Simulation summary

r²SCAN shifted to the HSE06 gap predicts that Bi14O20(SeO4) (P1) has an E_onset (direct absorption, α = 1/μm) of 3.97 eV, a calculated absorption onset relative to the band gap of 0.13 eV, an E_onset (direct absorption, α = 10/μm) of 4.20 eV, a direct absorption coefficient at 589 nm of 0.00 per μm and an ideal solar cell efficiency η (thickness L = 0.5 μm, direct absorption) of 0.1 %.

r²SCAN+U shifted to the HSE06 gap gives KFe3(HPO4)2(H2PO4)F2 (C2/c) an E_onset (direct absorption, α = 1/μm) of 3.94 eV, a calculated absorption onset relative to the band gap of 0.10 eV, an E_onset (direct absorption, α = 10/μm) of 6.74 eV, a direct absorption coefficient at 589 nm of 0.00 per μm and an ideal solar cell efficiency η (thickness L = 0.5 μm, direct absorption) of 0.0 %.

r²SCAN+rVV10 shifted to the HSE06 gap predicts that C12H12Br2N4O3 (P21) has an E_onset (direct absorption, α = 1/μm) of 4.40 eV, a calculated absorption onset relative to the band gap of 0.00 eV, an E_onset (direct absorption, α = 10/μm) of 4.40 eV, a direct absorption coefficient at 589 nm of 0.00 per μm and an ideal solar cell efficiency η (thickness L = 0.5 μm, direct absorption) of 0.0 %.

r²SCAN shifted to the HSE06 gap predicts that Ba2GaO3F (P4/nmm) has an E_onset (direct absorption, α = 1/μm) of 4.35 eV, a calculated absorption onset relative to the band gap of 0.53 eV, an E_onset (direct absorption, α = 10/μm) of 5.78 eV, a direct absorption coefficient at 589 nm of 0.00 per μm and an ideal solar cell efficiency η (thickness L = 0.5 μm, direct absorption) of 0.0 %.

r²SCAN+U+rVV10 shifted to the HSE06 gap predicts that RbTl2CrCl6 (P21/c) has an E_onset (direct absorption, α = 1/μm) of 3.44 eV, a calculated absorption onset relative to the band gap of 0.15 eV, an E_onset (direct absorption, α = 10/μm) of 4.68 eV, a direct absorption coefficient at 589 nm of 0.00 per μm and an ideal solar cell efficiency η (thickness L = 0.5 μm, direct absorption) of 1.5 %.

r²SCAN shifted to the HSE06 gap gives terbium calcium oxyborate (Ca4TbO(BO3)3) (Cm) (remark: 4f levels left out) an E_onset (direct absorption, α = 1/μm) of 6.92 eV, a calculated absorption onset relative to the band gap of 0.71 eV, an E_onset (direct absorption, α = 10/μm) of 7.56 eV, a direct absorption coefficient at 589 nm of 0.00 per μm and an ideal solar cell efficiency η (thickness L = 0.5 μm, direct absorption) of 0.0 %.

r²SCAN shifted to the HSE06 gap predicts that LiBa4Mo2N7 (P2/c) has an E_onset (direct absorption, α = 1/μm) of 3.11 eV, a calculated absorption onset relative to the band gap of 0.27 eV, an E_onset (direct absorption, α = 10/μm) of 3.34 eV, a direct absorption coefficient at 589 nm of 0.00 per μm and an ideal solar cell efficiency η (thickness L = 0.5 μm, direct absorption) of 3.5 %.

r²SCAN+U+rVV10 shifted to the HSE06 gap predicts that CsBiMnCl6 (P312) has an E_onset (direct absorption, α = 1/μm) of 4.85 eV, a calculated absorption onset relative to the band gap of 0.06 eV, an E_onset (direct absorption, α = 10/μm) of 5.26 eV, a direct absorption coefficient at 589 nm of 0.00 per μm and an ideal solar cell efficiency η (thickness L = 0.5 μm, direct absorption) of 0.0 %.

r²SCAN shifted to the HSE06 gap gives Na2H2P2O7 (Fddd) an E_onset (direct absorption, α = 1/μm) of 8.05 eV, a calculated absorption onset relative to the band gap of 0.85 eV, an E_onset (direct absorption, α = 10/μm) of 8.93 eV, a direct absorption coefficient at 589 nm of 0.00 per μm and an ideal solar cell efficiency η (thickness L = 0.5 μm, direct absorption) of 0.0 %.

r²SCAN+rVV10 shifted to the HSE06 gap predicts that C2H8N6NiS2 (P21/c) has an E_onset (direct absorption, α = 1/μm) of 3.72 eV, a calculated absorption onset relative to the band gap of 0.09 eV, an E_onset (direct absorption, α = 10/μm) of 5.50 eV, a direct absorption coefficient at 589 nm of 0.00 per μm and an ideal solar cell efficiency η (thickness L = 0.5 μm, direct absorption) of 0.5 %.

r²SCAN+rVV10 shifted to the HSE06 gap gives Rb6ZnS4 (P63mc) an E_onset (direct absorption, α = 1/μm) of 2.82 eV, a calculated absorption onset relative to the band gap of 0.07 eV, an E_onset (direct absorption, α = 10/μm) of 3.47 eV, a direct absorption coefficient at 589 nm of 0.00 per μm and an ideal solar cell efficiency η (thickness L = 0.5 μm, direct absorption) of 6.8 %.

r²SCAN+rVV10 shifted to the HSE06 gap gives CsHg2PuBr8 (P-1) an E_onset (direct absorption, α = 1/μm) of 3.46 eV, a calculated absorption onset relative to the band gap of 0.64 eV, an E_onset (direct absorption, α = 10/μm) of 4.89 eV, a direct absorption coefficient at 589 nm of 0.00 per μm and an ideal solar cell efficiency η (thickness L = 0.5 μm, direct absorption) of 2.2 %.